Computed values

[r2SCAN on r2SCAN+rVV10 geometries] surface-hydroxylated m-ZrO2(-111) (4.5 OH_br/nm²), surface Zr atom (bonded to 6 O, and to S of the adsorbate; 1.7 Å below the adsorbate-free surface's top heavy atom; one of 2 alike) beside the adsorbed product of the step OH* + EtSH → SEt* + H2O, coverage 0.75 per nm² (remark: the product may have lower forms): Q_Bader of Zr (ground state) = 2.58 e, Bader charge on Zr in the core-hole state, including the charge of the hole = 2.57 e, highest minus lowest initial-state Zr 3d5/2 core-level shift (CLS) among like atoms = 0.28 eV